First-principles data

PBE0@PBE run on rock-salt SrSe finished: calculated width of the largest electronic gap close to EF = 3.864 eV, calculated occupied-unoccupied gap = 3.864 eV; vs experiment: band gap 3.81 eV (NaCl type, single crystal, 2 K, indirect, X conduction band to Gamma valence band)
PBE0@PBE run on ordered WS₁.₅Se₀.₅ (P-3m1), Se(S)× defect (site 2 of 3), 36 atoms per supercell finished: calculated width of the largest electronic gap close to EF = 1.974 eV, calculated occupied-unoccupied gap = 1.974 eV
DFT (r2SCAN) run on GaAl₅P₂As₄ (Cm), v(Al)× defect (site 2 of 3), 36 atoms per supercell (remark: doubtful: the moment doesn't fit the electron count, so bands are partly filled on this k-mesh) finished: calculated width of the largest electronic gap close to EF = 1.273 eV, calculated occupied-unoccupied gap = 0.000 eV
MS2 run on ordered Ge₀.₁₂₅Si₀.₈₇₅ (P-43m), Si(Ge)× defect, 32 atoms per supercell finished: calculated width of the largest electronic gap close to EF = 0.976 eV, calculated occupied-unoccupied gap = 0.976 eV
HSEsol run on ordered PbZr₀.₅Ti₀.₅O₃ (Pmm2), Sb(Pb) defect, on 1 of 8 sublattice sites (remark: doubtful: the moment doesn't fit the electron count, so bands are partly filled on this k-mesh) finished: calculated width of the largest electronic gap close to EF = 3.071 eV, calculated occupied-unoccupied gap = 0.000 eV, total magnetization of the cell = 0.750 Bohr magnetons, maximum local spin moment = 0.177 Bohr magnetons
hybrid DFT (HSE06) run on Ge3Si3N8 (P-6), neutral N vacancy (next to 3 Ge), 28-atom cell finished: calculated width of the largest electronic gap close to EF = 2.107 eV, calculated occupied-unoccupied gap = 0.476 eV, total magnetization of the cell = 1 Bohr magnetons, maximum local spin moment = 0.139 Bohr magnetons
DFT-PBE run on GeSi₂N₄ (Pm) finished: calculated width of the largest electronic gap close to EF = 3.911 eV, calculated occupied-unoccupied gap = 3.911 eV
DFT-PBEsol run on Ba₂AlTaO₆ (P4/mmm) finished: calculated width of the largest electronic gap close to EF = 0.881 eV, calculated occupied-unoccupied gap = 0.881 eV
PBE+D3(BJ) run on TlGaSSe (P3m1), v(S)× defect (next to 3 Tl), 32 atoms per supercell finished: calculated width of the largest electronic gap close to EF = 0.267 eV, calculated occupied-unoccupied gap = 0.267 eV
DFT-PBE run on YAlO3 (R32), Ti substituting for Y, 25% Ti finished: calculated width of the largest electronic gap close to EF = 2.566 eV, calculated occupied-unoccupied gap = 0.530 eV
DFT-PBEsol run on ordered WSe₁.₅Te₀.₅ (P3m1), Cl(Se) defect (site 2 of 3), 16.7% Cl substitution finished: calculated width of the largest electronic gap close to EF = 0.243 eV, calculated occupied-unoccupied gap = 0.000 eV
revPBE run on chalcopyrite AgGaS2 (I-42d), neutral Ag vacancy, 32-atom cell finished: calculated width of the largest electronic gap close to EF = 1.407 eV, calculated occupied-unoccupied gap = 0.000 eV; vs experiment: undoped AgGaS2 (chalcopyrite, I-42d): band gap 2.68 eV